Simulation summary

1. Hf<sub>2</sub>Pd<sub>3</sub>Cu<sub>2</sub> (space group C2/m, #12): r2SCAN avg. Im ε<sub>inter</sub> for λ from 800 to 2500 nm 27
2. Sc<sub>4</sub>Sb<sub>2</sub>PSe (space group P2/m, #10): r2SCAN avg. Im ε<sub>inter</sub> for λ from 800 to 2500 nm 9.0
3. Ag<sub>2</sub>Au<sub>4</sub>Sb (space group I4/mmm, #139): r2SCAN avg. Im ε<sub>inter</sub> for λ from 800 to 2500 nm 46
4. La<sub>4</sub>COS<sub>2</sub> (space group P2/m, #10): r2SCAN avg. Im ε<sub>inter</sub> for λ from 800 to 2500 nm 8.9
5. Ca<sub>2</sub>Pd<sub>2</sub>AgAu<sub>5</sub> (space group P4/mbm, #127): r2SCAN avg. Im ε<sub>inter</sub> for λ from 800 to 2500 nm 35
6. Nb<sub>4</sub>FeP (space group P4/mcc, #124): r2SCAN avg. Im ε<sub>inter</sub> for λ from 800 to 2500 nm 51
7. Zr<sub>4</sub>Bi<sub>2</sub>AsP (space group P-3m1, #164): r2SCAN avg. Im ε<sub>inter</sub> for λ from 800 to 2500 nm 34
8. Ni<sub>3</sub>Cu (space group P4/mmm, #123): r2SCAN avg. Im ε<sub>inter</sub> for λ from 800 to 2500 nm 57